Computed values

Formula  System  Theory  Remark  Result
an isolated pair of neutral H and Cd atoms  lowest electronic state found, relative to the separate atoms  scalar-relativistic Hartree-Fock  not checked against measurements  interaction energy (0.25 Å apart) 634.0 eV; interaction energy (0.3 Å apart) 432.5 eV; interaction energy (0.35 Å apart) 301.1 eV; interaction energy (0.4 Å apart) 212.7 eV; interaction energy (0.45 Å apart) 152.5 eV; interaction energy (0.5 Å apart) 111.2 eV
neutral K atom interacting with a neutral W atom in vacuum  lowest electronic state found, relative to the separate atoms  scalar-relativistic MP2  not checked against measurements; lacks spin-orbit coupling, which matters here  interaction energy (1.6 Å apart) 12.33 eV; interaction energy (1.8 Å apart) 5.786 eV; interaction energy (2 Å apart) 2.826 eV
neutral K atom interacting with a neutral Kr atom in vacuum  lowest electronic state found, relative to the separate atoms  scalar-relativistic MP2  not checked against measurements  interaction energy (2.6 Å apart) 0.750 eV; interaction energy (2.8 Å apart) 0.390 eV; interaction energy (3 Å apart) 0.214 eV; interaction energy (3.25 Å apart) 0.113 eV; interaction energy (3.5 Å apart) 0.066 eV
an isolated pair of neutral H and K atoms  lowest electronic state found, relative to the separate atoms  scalar-relativistic r²SCAN  not checked against measurements  interaction energy (0.25 Å apart) 335.2 eV; interaction energy (0.3 Å apart) 238.9 eV; interaction energy (0.35 Å apart) 174.1 eV; interaction energy (0.4 Å apart) 128.5 eV; interaction energy (0.45 Å apart) 95.86 eV; interaction energy (0.5 Å apart) 72.27 eV
neutral Ge atom interacting with a neutral Os atom in vacuum  lowest electronic state found, relative to the separate atoms  scalar-relativistic Hartree-Fock  not checked against measurements; lacks spin-orbit coupling, which matters here  interaction energy (1.6 Å apart) 12.15 eV; interaction energy (1.8 Å apart) 3.775 eV; interaction energy (2 Å apart) 0.316 eV
neutral Ne atom interacting with a neutral La atom in vacuum  lowest electronic state found, relative to the separate atoms  scalar-relativistic r²SCAN  not checked against measurements  interaction energy (0.2 Å apart) 9902.3 eV; interaction energy (0.25 Å apart) 6090.1 eV; interaction energy (0.3 Å apart) 4036.5 eV; interaction energy (0.35 Å apart) 2796.1 eV; interaction energy (0.4 Å apart) 1972.4 eV; interaction energy (0.45 Å apart) 1420.5 eV
neutral Ru atom interacting with a neutral Ba atom in vacuum  lowest electronic state found, relative to the separate atoms  scalar-relativistic r²SCAN  not checked against measurements  interaction energy (0.8 Å apart) 664.9 eV; interaction energy (0.9 Å apart) 420.7 eV; interaction energy (1 Å apart) 264.1 eV; interaction energy (1.1 Å apart) 164.3 eV; interaction energy (1.2 Å apart) 101.4 eV; interaction energy (1.3 Å apart) 62.02 eV
neutral N atom interacting with a neutral I atom in vacuum  lowest electronic state found, relative to the separate atoms  scalar-relativistic r²SCAN  not checked against measurements  interaction energy (0.2 Å apart) 6935.2 eV; interaction energy (0.25 Å apart) 4286.9 eV; interaction energy (0.3 Å apart) 2822.4 eV; interaction energy (0.35 Å apart) 1967.2 eV; interaction energy (0.4 Å apart) 1425.7 eV; interaction energy (0.45 Å apart) 1049.8 eV
an isolated pair of neutral Mg and Al atoms  lowest electronic state found, relative to the separate atoms  scalar-relativistic CCSD(T)  not checked against measurements  interaction energy (2.4 Å apart) 0.098 eV; interaction energy (2.6 Å apart) -0.205 eV
neutral Ni atom interacting with a neutral Cd atom in vacuum  lowest electronic state found, relative to the separate atoms  scalar-relativistic CCSD(T)  not checked against measurements  interaction energy (1.8 Å apart) 4.159 eV; interaction energy (2 Å apart) 1.277 eV; interaction energy (2.2 Å apart) 0.145 eV; interaction energy (2.4 Å apart) -0.220 eV
neutral N atom interacting with a neutral Tl atom in vacuum  lowest electronic state found, relative to the separate atoms  scalar-relativistic MP2  not checked against measurements  interaction energy (0.2 Å apart) 8914.5 eV; interaction energy (0.25 Å apart) 5544.0 eV; interaction energy (0.3 Å apart) 3611.1 eV; interaction energy (0.35 Å apart) 2432.4 eV; interaction energy (0.4 Å apart) 1702.2 eV; interaction energy (0.45 Å apart) 1228.5 eV
an isolated pair of neutral Kr and Tl atoms  lowest electronic state found, relative to the separate atoms  scalar-relativistic Hartree-Fock  not checked against measurements; lacks spin-orbit coupling, which matters here  interaction energy (1.8 Å apart) 14.13 eV; interaction energy (2 Å apart) 7.537 eV; interaction energy (2.2 Å apart) 4.115 eV; interaction energy (2.4 Å apart) 2.282 eV; interaction energy (2.6 Å apart) 1.277 eV; interaction energy (2.8 Å apart) 0.717 eV
neutral Zn atom interacting with a neutral Y atom in vacuum  lowest electronic state found, relative to the separate atoms  scalar-relativistic ωB97M-V  not checked against measurements  interaction energy (1.2 Å apart) 56.32 eV; interaction energy (1.3 Å apart) 37.92 eV; interaction energy (1.4 Å apart) 25.95 eV; interaction energy (1.5 Å apart) 18.06 eV; interaction energy (1.6 Å apart) 12.72 eV; interaction energy (1.8 Å apart) 6.497 eV
neutral Mg atom interacting with a neutral As atom in vacuum  lowest electronic state found, relative to the separate atoms  scalar-relativistic PBE0  not checked against measurements  interaction energy (1.8 Å apart) 2.860 eV; interaction energy (2 Å apart) 0.707 eV; interaction energy (2.2 Å apart) -0.162 eV; interaction energy (2.4 Å apart) -0.581 eV
neutral P atom interacting with a neutral Rh atom in vacuum  lowest electronic state found, relative to the separate atoms  scalar-relativistic r²SCAN  not checked against measurements  interaction energy (0.2 Å apart) 11994.8 eV; interaction energy (0.25 Å apart) 7353.8 eV; interaction energy (0.3 Å apart) 4849.7 eV; interaction energy (0.35 Å apart) 3378.4 eV; interaction energy (0.4 Å apart) 2385.1 eV; interaction energy (0.45 Å apart) 1702.5 eV
neutral Be atom interacting with a neutral Fe atom in vacuum  lowest electronic state found, relative to the separate atoms  scalar-relativistic MP2  not checked against measurements; less sure, as one determinant describes the pair poorly  interaction energy (1.4 Å apart) 1.973 eV
neutral N atom interacting with a neutral Sc atom in vacuum  lowest electronic state found, relative to the separate atoms  scalar-relativistic Hartree-Fock  not checked against measurements  interaction energy (0.1 Å apart) 10784.4 eV; interaction energy (0.125 Å apart) 7570.2 eV; interaction energy (0.15 Å apart) 5580.2 eV; interaction energy (0.2 Å apart) 3283.0 eV; interaction energy (0.25 Å apart) 2059.3 eV; interaction energy (0.3 Å apart) 1363.2 eV
neutral Sc atom interacting with a neutral Mo atom in vacuum  lowest electronic state found, relative to the separate atoms  scalar-relativistic Hartree-Fock  not checked against measurements  interaction energy (0.25 Å apart) 9256.2 eV; interaction energy (0.3 Å apart) 6153.4 eV; interaction energy (0.35 Å apart) 4192.0 eV; interaction energy (0.4 Å apart) 2901.8 eV; interaction energy (0.45 Å apart) 2083.4 eV; interaction energy (0.5 Å apart) 1537.4 eV
an isolated pair of neutral Be and Ge atoms  lowest electronic state found, relative to the separate atoms  scalar-relativistic CCSD(T)  not checked against measurements  interaction energy (1.4 Å apart) 6.007 eV; interaction energy (1.5 Å apart) 3.464 eV; interaction energy (1.6 Å apart) 1.726 eV; interaction energy (1.8 Å apart) -0.219 eV
an isolated pair of neutral S and Ar atoms  lowest electronic state found, relative to the separate atoms  scalar-relativistic r²SCAN  not checked against measurements  interaction energy (2.8 Å apart) 0.146 eV; interaction energy (3 Å apart) 0.053 eV; interaction energy (3.25 Å apart) 0.005 eV
neutral Rb atom interacting with a neutral Sr atom in vacuum  lowest electronic state found, relative to the separate atoms  scalar-relativistic Hartree-Fock  not checked against measurements  interaction energy (1.3 Å apart) 76.72 eV; interaction energy (1.4 Å apart) 55.70 eV; interaction energy (1.5 Å apart) 41.00 eV; interaction energy (1.6 Å apart) 30.41 eV; interaction energy (1.8 Å apart) 17.24 eV; interaction energy (2 Å apart) 10.18 eV
neutral He atom interacting with a neutral Lu atom in vacuum  lowest electronic state found, relative to the separate atoms  scalar-relativistic r²SCAN  not checked against measurements  interaction energy (0.8 Å apart) 51.88 eV; interaction energy (0.9 Å apart) 34.01 eV; interaction energy (1 Å apart) 22.65 eV; interaction energy (1.1 Å apart) 15.14 eV; interaction energy (1.2 Å apart) 10.09 eV; interaction energy (1.3 Å apart) 6.717 eV
neutral Nb atom interacting with a neutral Ta atom in vacuum  lowest electronic state found, relative to the separate atoms  scalar-relativistic MP2  not checked against measurements  interaction energy (0.9 Å apart) 349.4 eV; interaction energy (1 Å apart) 207.2 eV
an isolated pair of neutral Si and Ar atoms  lowest electronic state found, relative to the separate atoms  scalar-relativistic r²SCAN  not checked against measurements  interaction energy (1 Å apart) 79.68 eV; interaction energy (1.1 Å apart) 53.17 eV; interaction energy (1.2 Å apart) 34.99 eV; interaction energy (1.3 Å apart) 22.94 eV; interaction energy (1.4 Å apart) 15.07 eV; interaction energy (1.5 Å apart) 9.942 eV
neutral Zn atom interacting with a neutral I atom in vacuum  lowest electronic state found, relative to the separate atoms  scalar-relativistic ωB97M-V  not checked against measurements  interaction energy (0.3 Å apart) 9601.4 eV; interaction energy (0.35 Å apart) 6463.1 eV; interaction energy (0.4 Å apart) 4554.6 eV; interaction energy (0.45 Å apart) 3221.5 eV; interaction energy (0.5 Å apart) 2301.8 eV; interaction energy (0.6 Å apart) 1269.0 eV
neutral Nb atom interacting with a neutral Ag atom in vacuum  lowest electronic state found, relative to the separate atoms  scalar-relativistic r²SCAN  not checked against measurements  interaction energy (0.3 Å apart) 11306.3 eV; interaction energy (0.35 Å apart) 7768.0 eV; interaction energy (0.4 Å apart) 5383.6 eV; interaction energy (0.45 Å apart) 3806.6 eV; interaction energy (0.5 Å apart) 2783.9 eV; interaction energy (0.6 Å apart) 1594.8 eV
neutral Ne atom interacting with a neutral Zn atom in vacuum  lowest electronic state found, relative to the separate atoms  scalar-relativistic MP2  not checked against measurements  interaction energy (1.6 Å apart) 3.580 eV; interaction energy (1.8 Å apart) 1.862 eV; interaction energy (2 Å apart) 1.026 eV; interaction energy (2.2 Å apart) 0.575 eV; interaction energy (2.4 Å apart) 0.319 eV; interaction energy (2.6 Å apart) 0.172 eV
an isolated pair of neutral K and V atoms  lowest electronic state found, relative to the separate atoms  scalar-relativistic r²SCAN  not checked against measurements; r2SCAN's free V atom has a configuration that isn't the lowest in CCSD(T)  interaction energy (1.4 Å apart) 15.99 eV; interaction energy (1.5 Å apart) 10.65 eV; interaction energy (1.6 Å apart) 7.086 eV; interaction energy (1.8 Å apart) 3.220 eV; interaction energy (2 Å apart) 1.505 eV; interaction energy (2.2 Å apart) 0.666 eV
an isolated pair of neutral F and V atoms  lowest electronic state found, relative to the separate atoms  scalar-relativistic ωB97M-V  not checked against measurements  interaction energy (0.125 Å apart) 10250.6 eV; interaction energy (0.15 Å apart) 7469.1 eV; interaction energy (0.2 Å apart) 4287.8 eV; interaction energy (0.25 Å apart) 2661.5 eV; interaction energy (0.3 Å apart) 1767.7 eV; interaction energy (0.35 Å apart) 1241.0 eV
neutral I atom interacting with a neutral Bi atom in vacuum  lowest electronic state found, relative to the separate atoms  scalar-relativistic LDA  not checked against measurements  interaction energy (0.9 Å apart) 607.9 eV; interaction energy (1 Å apart) 387.0 eV; interaction energy (1.1 Å apart) 250.0 eV
neutral Fe atom interacting with a neutral Rh atom in vacuum  lowest electronic state found, relative to the separate atoms  scalar-relativistic LDA  not checked against measurements  interaction energy (2 Å apart) -5.111 eV
an isolated pair of neutral Ba and Pb atoms  lowest electronic state found, relative to the separate atoms  scalar-relativistic ωB97M-V  not checked against measurements  interaction energy (0.4 Å apart) 9525.7 eV; interaction energy (0.45 Å apart) 6708.9 eV; interaction energy (0.5 Å apart) 4882.7 eV; interaction energy (0.6 Å apart) 2713.1 eV; interaction energy (0.7 Å apart) 1582.5 eV; interaction energy (0.8 Å apart) 974.1 eV